First-principles data

1. Bi2OF4 (C2/c, No. 15): r²SCAN+rVV10 magnetization M 0.00 μB/atom